First-principles data

DFT (PBEsol) run on HfZr3C (Pm-3m, #221) finished: B0 = 138 GPa
PET-OMat-S (machine-learned potential) run on CsNa2LaI6 (R3, #146) finished: B0 = 9 GPa
MACE-MPA-0 (machine-learned potential) run on calcium indate (CaIn2O4) (P21/m, #11) finished: B0 = 89 GPa
DFT (PBEsol) run on Y2ScCu3 (P4/mmm) finished: B0 = 84 GPa